- FeYbTeO₆ (#163): DFT-HSE06 calculated energy gap 3.57 eV
- Bi₂InAu₄Sb (#139): r2SCAN+rVV10 calculated energy gap 0.00 eV
- Fe₁₃Si₂ (#12): DFT-r2SCAN calculated energy gap 0.00 eV
- Al₇Cu₂Hf₃ (#166): DFT-r2SCAN calculated energy gap 0.00 eV
- AsSeI (#14): DFT-HSE06 calculated energy gap 2.05 eV
- C3H8N4O2 (P21/c): DFT-HSE06 calculated energy gap 4.47 eV
- Sr3GaRhO6 (R-3c): GW (G0W0@r2SCAN) calculated energy gap 3.90 eV
- AuCdKS₂ (#13): DFT-HSE06 calculated energy gap 2.98 eV
- Pd₆CaAs₄ (#187): DFT-r2SCAN calculated energy gap 0.00 eV
- TiBiGeO₆ (#163): DFT-HSE06 calculated energy gap 0.00 eV
- Ir₆Ru₂Fe (#12): DFT-HSE06 calculated energy gap 0.00 eV
- Ce₂H₂I₃Cl (#156): r2SCAN+rVV10 calculated energy gap 0.68 eV
- Mn₂MgO₄ (#9): r2SCAN+U calculated energy gap 0.94 eV
- C8H7CoN3OS2 (P-1): DFT-HSE06 calculated energy gap 3.50 eV
- V₄Bi₃YO₁₆ (#21): DFT-HSE06 calculated energy gap 3.95 eV
- HoLiGe (#189): DFT-HSE06 (remark: 4f levels left out) calculated energy gap 0.00 eV
- GdLiOSe (#129): DFT-HSE06 calculated energy gap 3.54 eV
- C16H14Ag2CuN6 (C2/c): DFT-HSE06 calculated energy gap 2.98 eV
- ZnTlSbF₆ (#143): DFT-HSE06 calculated energy gap 5.33 eV
- K3Mg2PaS6 (C2/m): DFT-HSE06 calculated energy gap 3.42 eV
- Re₂Sm₃O₉ (#2): DFT-HSE06 (remark: 4f levels left out) calculated energy gap 1.07 eV
- C₂₆H₁₈Cl₆N₂O₂ (#2): DFT-HSE06 calculated energy gap 2.74 eV
- MnRb₃Cl₇ (#127): DFT-HSE06 calculated energy gap 1.85 eV
- Pd₂ScSb (#59): DFT-HSE06 calculated energy gap 0.00 eV